DFT results

| Formula | Symmetry | Case | Functional | Remark | Result |
|---|---|---|---|---|---|
| Rh<sub>2</sub>AgZn<sub>3</sub> | P4/mmm | (1 0 1) slab, 11.5-Å-thick slab | HSE06 | - | density of states within about 0.2 eV of the Fermi level 0.264 states/eV per atom |
| ordered PtS<sub>0.75</sub>Se<sub>1.25</sub> | - | substitutional N on the Se site (site 4 of 5) in a sheet, x_N = 6.67% | r2SCAN | doubtful | work function 5.36 eV |
| Co<sub>2</sub>NiPd<sub>2</sub>Pt<sub>5</sub>Cu<sub>6</sub> | P1 | - | EAM (force field) | - | volume 13.0 Å³/atom |
| BaIrPdO<sub>6</sub> | P312 | neutral native Ba interstitial, 27-atom cell, μ<sub>i</sub> = μ<sub>i</sub>(pure element) | r2SCAN-L | doubtful: it includes the strain energy of another functional's geometry | defect formation energy -3.77 eV |
| TiSnS3Se | Imm2 | - | PET-OMat-S (machine-learned potential) | without LO-TO splitting | top optical phonon 333 cm-1 |
| Ca<sub>2</sub>Pd<sub>6</sub>As<sub>3</sub> | P-62m | (10-10) slab, 6.3-Å-thick slab | r2SCAN+SOC | - | density of states within about 0.2 eV of the Fermi level 0.676 states/eV per atom |
| Mg<sub>2</sub>PtSn | P4/mmm | - | PBEsol | - | volume 19.0 Å³/atom |
| RhPt<sub>2</sub> | - | (001) film, ~12 Å thick | MGGAC | - | density of states within about 0.2 eV of the Fermi level 1.777 states/eV per atom |